Simulation summary

CuPt-ordered InAlP2 (R3m) | GFN1-xTB (tight binding) | cell volume per atom 23.8 Å3/atom
LiAg2Au (Fmmm) | DFT-LDA | DOS within ~0.4 eV of EF 0.263 states/eV per atom | mixing energy relative to LiAg3 and LiAu3 in the I4/mmm structure -32.11 meV per atom
ordered AlP0.5As0.5 (Pmn21), (110) surface plane, 10.2 Å film | HSE06@PBE | theoretical energy gap 2.44 eV
Hf2 N2 S1 (P63/mmc) | GGA-PBE | static dielectric constant 21.2